Calculated properties

KRbCd<sub>2</sub>Ru<sub>2</sub>Cl<sub>12</sub> (space group C2) | PET-OMat-S (machine-learned potential) | lowest optical phonon at the zone centre (negative if imaginary) 21.87 cm⁻¹
hcp hafnium metal (space group P6<sub>3</sub>/mmc) | PET-OMat-S (machine-learned potential) | lowest optical phonon at the zone centre (negative if imaginary) 73.17 cm⁻¹
HfSn4S8Se2 (space group C2/m) | PET-OMat-S+D3(BJ) (machine-learned potential) | lowest optical phonon at the zone centre (negative if imaginary) 35.00 cm⁻¹
intermetallic AgAuNiSn (space group P3m1) | MACE-MPA-0 (machine-learned potential) | lowest optical phonon at the zone centre (negative if imaginary) 52.42 cm⁻¹
C<sub>38</sub>H<sub>40</sub>Cl<sub>6</sub>N<sub>6</sub>O<sub>2</sub>S<sub>2</sub> (space group P-1) | rVV10 | lowest optical phonon at the zone centre (negative if imaginary) 33.93 cm⁻¹
Cd3PCl3 (space group Pm) | PET-OMat-S (machine-learned potential) | lowest optical phonon at the zone centre (negative if imaginary) 29.69 cm⁻¹
Co2Cu4AgTi (space group Pmm2) | MACE-MPA-0 (machine-learned potential) | lowest optical phonon at the zone centre (negative if imaginary) 68.51 cm⁻¹
intermetallic Fe<sub>9</sub>Al<sub>2</sub>In (space group P-3m1) | MACE-MPA-0 (machine-learned potential) | lowest optical phonon at the zone centre (negative if imaginary) 90.26 cm⁻¹